Computed values

anatase titanium(IV) oxide [I4_1/amd], H at an interstitial site paired with a substitutional Mg impurity at the Ti site, charge 0, spin 1/2, about Cs symmetry, nucleus: Ti with 6 O at 1.84 to 2.06 Å, 2.06 Å from the atom with the most spin, the higher in isotropic coupling's size of 2 such | hybrid DFT (HSE06) (remark: this charge is never the stable one) | smallest-magnitude principal value of the ⁴⁷Ti hyperfine tensor: 3.00 MHz | principal titanium-47 hyperfine parameter of intermediate magnitude: 3.50 MHz | principal value of A(⁴⁷Ti) with the largest magnitude: 3.62 MHz | core-polarization contribution to the ⁴⁷Ti isotropic hyperfine coupling: -1.18 MHz
o-hafnium dioxide [Pca2_1], O vacancy defect paired with a substitutional Ti impurity at the Hf site, charge -2, spin 1, on the O site with 4 Hf at a mean 2.18 Å, about C1 symmetry, nucleus: Ti with 6 O at 2.19 to 2.36 Å, part of the defect and with the most spin | hybrid DFT (HSE06) (remark: transition-metal guests' couplings missed their lab check; much of the isotropic part may be the PAW potential's error; the electron may be partly the host's own; the orbital term is left out, and may be large) | smallest-magnitude principal value of the ⁴⁷Ti hyperfine tensor: 26.6 MHz | principal titanium-47 hyperfine parameter of intermediate magnitude: 35.0 MHz | principal value of A(⁴⁷Ti) with the largest magnitude: 36.9 MHz | core-polarization contribution to the ⁴⁷Ti isotropic hyperfine coupling: 47.9 MHz
4H-carborundum, substitutional Ti impurity at the Si site paired with a substitutional O impurity at the C site, 4H polytype, charge +1, spin 1/2, on the hexagonal site of C and the quasi-cubic site of Si, about Cs symmetry, nucleus: Ti with 3 C at 2.00 to 2.14 Å and 1 O at 2.13 Å, part of the defect and with the most spin | hybrid DFT (HSE06) (remark: transition-metal guests' couplings missed their lab check; much of the isotropic part may be the PAW potential's error; the orbital term is left out, and may be large) | smallest-magnitude principal value of the ⁴⁷Ti hyperfine tensor: 12.8 MHz | principal titanium-47 hyperfine parameter of intermediate magnitude: 31.4 MHz | principal value of A(⁴⁷Ti) with the largest magnitude: 63.7 MHz | core-polarization contribution to the ⁴⁷Ti isotropic hyperfine coupling: 51.5 MHz
hafnium zirconate [Pc], substitutional Ti impurity at the Hf site paired with a substitutional Al impurity at the Zr site, polar orthorhombic phase, Hf and Zr in alternate (001) planes, charge -2, spin 1/2, about C1 symmetry, nucleus: Ti with 6 O at 2.02 to 2.20 Å, part of the defect and with the most spin | hybrid DFT (HSE06) (remark: transition-metal guests' couplings missed their lab check; much of the isotropic part may be the PAW potential's error; the orbital term is left out, and may be large) | smallest-magnitude principal value of the ⁴⁷Ti hyperfine tensor: 20.8 MHz | principal titanium-47 hyperfine parameter of intermediate magnitude: 29.5 MHz | principal value of A(⁴⁷Ti) with the largest magnitude: 77.9 MHz | core-polarization contribution to the ⁴⁷Ti isotropic hyperfine coupling: 61.3 MHz